{"formula": "FeCsSi₂O₆", "sg": "P1", "xc": "r²SCAN+U", "formation energy per atom [eV/atom]": -2.7}
{"formula": "Sc₃LuGd₄O₁₂", "sg": "P1̄", "xc": "r2SCAN", "formation energy per atom [eV/atom]": -3.7}
{"formula": "TcZr₃Ba₂₄O₃₁Cl", "sg": "P4mm", "xc": "r2SCAN", "formation energy per atom [eV/atom]": -2.9}
{"formula": "TaRaO₃", "sg": "Pm3̄m", "xc": "r2SCAN", "formation energy per atom [eV/atom]": -3.0}
{"formula": "CuRh₃", "sg": "P4/nmm", "xc": "r2SCAN", "formation energy per atom [eV/atom]": 0.0}
{"formula": "Y3C4I2", "sg": "P2/c", "xc": "rev-vdW-DF2", "formation energy per atom [eV/atom]": -0.7}
{"formula": "Pt₂ReTa₄", "sg": "P4/nmm", "xc": "r2SCAN", "formation energy per atom [eV/atom]": -0.5}
{"formula": "AuNb₂C", "sg": "P6₃/mmc", "xc": "r2SCAN", "formation energy per atom [eV/atom]": -0.5}
{"formula": "Ca₂Li₃PN₄", "sg": "P3̄m1", "xc": "r2SCAN", "formation energy per atom [eV/atom]": -1.0}
{"formula": "TiAs₂O₅", "sg": "P2₁", "xc": "HSE06", "formation energy per atom [eV/atom]": -1.9}
{"formula": "PrZnAsO", "sg": "P4/nmm", "xc": "r2SCAN", "formation energy per atom [eV/atom]": -2.0}
{"formula": "Nb₈Ba₅TlKO₂₆", "sg": "C2/m", "xc": "r2SCAN", "formation energy per atom [eV/atom]": -3.0}
{"formula": "IrBaGe₃", "sg": "P4/nmm", "xc": "r2SCAN", "formation energy per atom [eV/atom]": -0.5}
{"formula": "CaSrSi", "sg": "Pnma", "xc": "r2SCAN", "formation energy per atom [eV/atom]": -0.5}
{"formula": "TcRe₄C₃", "sg": "Cmcm", "xc": "r2SCAN", "formation energy per atom [eV/atom]": 0.1}
{"formula": "K₂Ge₂SiO₇", "sg": "P2₁", "xc": "r²SCAN+rVV10", "formation energy per atom [eV/atom]": -2.3}